At the r2SCAN with semicore states level, a Zn atom (bonded to 4 O at 1.92 to 2.03 Å) in amorphous Ga-Zn-O with Ga:Zn = 1:5 (defect-free quenched configuration #4) (remark: such values missed their lab check; a learned potential made the glass) shows a nuclear quadrupole coupling constant C_Q of ⁶⁷Zn of 15.9 MHz.

According to LAK on r2SCAN geometries, a Zn atom (bonded to 4 O; 3.32 Å from the defect) at interstitial H (charge -1; as H on metal; nearest metals Ga at 1.6 Å, Zn at 2.1 Å, Ga at 2.9 Å, Zn at 3.0 Å and Zn at 3.3 Å) in amorphous Ga-Zn oxide (Ga:Zn = 1:1) (remark: such values missed their lab check; a learned potential made the glass; usually not the lowest form at this charge) has a nuclear quadrupole coupling constant C_Q of ⁶⁷Zn of 9.4 MHz.

At the LAK on r2SCAN geometries level, a Zn atom (bonded to 4 O at 1.93 to 2.09 Å) in amorphous In-Zn-O with In:Zn = 1:5 (defect-free quenched configuration #6) (remark: such values missed their lab check; a learned potential made the glass) shows a nuclear quadrupole coupling constant C_Q of ⁶⁷Zn of -17.2 MHz.